{"formula": "V5Mo4Rh", "sg": "P4/mmm", "xc": "r2SCAN", "interband ε2 (0.5 eV)": 150, "interband ε2 (0.75 eV)": 85, "interband ε2 (1 eV)": 69, "interband ε2 (1.25 eV)": 51, "interband ε2 (1.5 eV)": 39, "interband ε2 (2 eV)": 27}
{"formula": "LaCoAsN", "sg": "P4/nmm", "xc": "r2SCAN", "mean Bader basin volume (La) [Å³]": 19.8, "mean Bader basin volume (Co) [Å³]": 12.4, "mean Bader basin volume (As) [Å³]": 16.0, "mean Bader basin volume (N) [Å³]": 15.0}